Computed values

Compound & Symmetry & Theory & Volume [Å³ per atom] \\
\hline
Mo2Sn2C & P63/mmc & PBEsol & 16.6 \\
TiCoAgAl & I-4m2 & PBEsol & 14.1 \\